Calculated properties

lithium manganese chloride LiMnCl3 (P1, #1) by r2SCAN -> largest site-resolved magnetic moment 4.43 μ_B, volume magnetization μ_0M 0.00 T, energy advantage of parallel spin alignment over the best alternative arrangement -17 meV per magnetic atom
francium cobalt fluoride FrCo2F7 (P4/mmm, #123) by r2SCAN+U -> largest site-resolved magnetic moment 3.08 μ_B, volume magnetization μ_0M 0.00 T, energy advantage of parallel spin alignment over the best alternative arrangement -168 meV per magnetic atom
cesium nickel oxide CsNiO2 (Cmce, #64) by r2SCAN -> largest site-resolved magnetic moment 1.68 μ_B, volume magnetization μ_0M 0.00 T, energy advantage of parallel spin alignment over the best alternative arrangement -142 meV per magnetic atom
manganese chromium iodide Mn2CrI6 (C2/m, #12) by r2SCAN+rVV10 -> largest site-resolved magnetic moment 4.53 μ_B, volume magnetization μ_0M 0.00 T, energy advantage of parallel spin alignment over the best alternative arrangement -7 meV per magnetic atom